r2SCAN predicts that FrAgF₆ (R-3m, No. 166) has a volume of 19.0 Å3/atom.